DFT results

According to HSE06+D3(BJ), Ge3Cl8 [F-43c] (at 2 GPa) has a calculated band gap Eg of 4.89 eV.

At the r2SCAN meta-GGA level, Ta2OsIr2NiZn2 [C222, no. 21] (pressurized to 10 GPa) shows a calculated band gap Eg of 0.00 eV.